Compound & Symmetry & Functional & Heat of formation [eV/atom] \\
\hline
Si₅C₄Ge & I4̄m2, #119 & PBEsol & -0.01 \\